Calculated properties

Ag7Ni (C2/m, #12) by r2SCAN+rVV10 → mean density of states in a window of roughly ±0.2 eV centred on EF 0.377 states/eV per atom
TaTe2 (R3m, #160), at 6 GPa by rVV10 → mean density of states in a window of roughly ±0.2 eV centred on EF 0.881 states/eV per atom, mean Fermi velocity ⟨vF⟩ 2.686 10⁵ m/s, polycrystalline shear modulus in the Voigt-Reuss-Hill approximation 37.39 GPa, E_Hill 95.92 GPa, stiffness matrix element C11 136.4 GPa, stiffness matrix element C12 52.45 GPa
InGa3BAs5 (R3m), at 4 GPa by mBEEF → mean density of states in a window of roughly ±0.2 eV centred on EF 0.025 states/eV per atom
HfTaS2Se2, sheet, +1.2% biaxial strain in its plane by DFT (LDA) → mean density of states in a window of roughly ±0.2 eV centred on EF 0.335 states/eV per atom, strain energy per atom 3.206 meV per atom, average in-plane stress (tensile positive) 1.216 N/m
HfVSe2Te2 (P3m1, #156), at 1.5 GPa by rev-vdW-DF2 → mean density of states in a window of roughly ±0.2 eV centred on EF 0.538 states/eV per atom, spin polarisation near the Fermi level 55.65 %, largest atomic spin magnetic moment 1.258 μ_B
Mo3IrN (Pm-3m, #221), in the Cr3IrN lattice by DFT-HSE06 → mean density of states in a window of roughly ±0.2 eV centred on EF 0.490 states/eV per atom
Mo4WAl (C2/m, #12), +2% isotropic strain within the (001) plane by DFT-r2SCAN → mean density of states in a window of roughly ±0.2 eV centred on EF 0.550 states/eV per atom, strain energy per atom 16.45 meV per atom, half-trace of the in-plane stress tensor (compression negative) 8.147 GPa
Nb3ZnIn2 (P4/mmm), at 12 GPa by DFT-PBEsol (remark: doubtful) → mean density of states in a window of roughly ±0.2 eV centred on EF 0.389 states/eV per atom
WIr2Co (Ama2, #40) by rMS-RPBEl → mean density of states in a window of roughly ±0.2 eV centred on EF 0.716 states/eV per atom
Sr2PtNi3 (R-3m, #166) by r2SCAN+rVV10 → mean density of states in a window of roughly ±0.2 eV centred on EF 0.810 states/eV per atom
PtReS4 (C2/m, #12) by DFT-r2SCAN → mean density of states in a window of roughly ±0.2 eV centred on EF 0.473 states/eV per atom
NbC (P-6m2, #187) by TPSS → mean density of states in a window of roughly ±0.2 eV centred on EF 0.865 states/eV per atom, mean Fermi velocity ⟨vF⟩ 3.550 10⁵ m/s
ZrAl3-type Pd3In (I4/mmm), +1.5% uniaxial strain along [001] by DFT-HSE06 (remark: doubtful: the average over energy may be far from the value at the Fermi level itself, and can even change the other way) → mean density of states in a window of roughly ±0.2 eV centred on EF 0.146 states/eV per atom
MgSiB4 (P6/mmm, #191) by WC → mean density of states in a window of roughly ±0.2 eV centred on EF 0.156 states/eV per atom
TaW2S6 (Cm, #8) by r2SCAN+D3(BJ) → mean density of states in a window of roughly ±0.2 eV centred on EF 0.287 states/eV per atom
Ti2Sn (P6_3/mmc, #194), -2.4% isotropic strain within the (10-10) plane by DFT-r2SCAN → mean density of states in a window of roughly ±0.2 eV centred on EF 0.468 states/eV per atom, strain energy per atom 16.92 meV per atom, half-trace of the in-plane stress tensor (compression negative) -6.429 GPa
SrLi2Au2Al2 (R-3m, #166) by DFT-HSE06 → mean density of states in a window of roughly ±0.2 eV centred on EF 0.382 states/eV per atom, stiffness matrix element C11 99.31 GPa, stiffness matrix element C12 58.07 GPa, stiffness matrix element C13 22.93 GPa, stiffness matrix element C33 24.81 GPa, stiffness matrix element C44 -1.47 GPa
PdAl2 (Fm-3m, #225), at 4 GPa by HISS+SOC → mean density of states in a window of roughly ±0.2 eV centred on EF 0.310 states/eV per atom, mean Fermi velocity ⟨vF⟩ 12.98 10⁵ m/s
NbWMoSe6 (P3m1, #156), in the NbWMoS6 lattice by r2SCAN+rVV10 → mean density of states in a window of roughly ±0.2 eV centred on EF 0.292 states/eV per atom, polycrystalline shear modulus in the Voigt-Reuss-Hill approximation 59.47 GPa, E_Hill 150.2 GPa, stiffness matrix element C11 254.3 GPa, stiffness matrix element C12 78.33 GPa, stiffness matrix element C13 51.31 GPa
ScRhGe (P-62m), +0.8% uniaxial strain along [11-20] by DFT-PBEsol → mean density of states in a window of roughly ±0.2 eV centred on EF 0.421 states/eV per atom, strain energy per atom 0.588 meV per atom, σ_uniaxial (tensile > 0) 1.538 GPa
Cu2HgSnS3Te (Cm, #8), +5.4% [001]/[010] shear strain by DFT-PBEsol (remark: doubtful: the average over energy may be far from the value at the Fermi level itself, and can even change the other way) → mean density of states in a window of roughly ±0.2 eV centred on EF 0.067 states/eV per atom
Sc5Co4Si (P4/mmm) by DFT-PBEsol → mean density of states in a window of roughly ±0.2 eV centred on EF 0.452 states/eV per atom, polycrystalline shear modulus in the Voigt-Reuss-Hill approximation 51.04 GPa, E_Hill 133.5 GPa, stiffness matrix element C11 176.4 GPa, stiffness matrix element C12 74.59 GPa, stiffness matrix element C13 94.35 GPa
Sc2PtAl4Si2 (I4/mmm) by TPSS → mean density of states in a window of roughly ±0.2 eV centred on EF 0.406 states/eV per atom
Zn4GeSb3 (Pm-3m, #221) by DFT (LDA) (remark: doubtful) → mean density of states in a window of roughly ±0.2 eV centred on EF 0.453 states/eV per atom